Calculated properties

At the hybrid DFT (HSE06) level, N on O's site in amorphous InGaZnO4 (at an O site originally bonded to Ga at 1.84 Å, Ga at 1.88 Å, Zn at 2.03 Å) (remark: a learned potential made the glass; not checked against measurements, and a related check on crystals missed; one site in one model) shows a (+1/−1) defect level above the top of the valence band of 1.67 eV.

According to hybrid DFT (HSE06), a Bi-for-Si substitution (Bi_Si) in ordered Ge0.25Si0.75 in P-4m2, #115 (at the 2g position of the ordered alloy, a site surrounded by 2 Si and 2 Ge atoms at 2.38 Å on average) (remark: spin-orbit coupling matters here, and is left out; a less sure level; may be too deep; this method missed its lab check) has a (+1/0) defect level above the top of the valence band of 0.82 eV and a (+1/0) defect level below the bottom of the conduction band of 0.10 eV.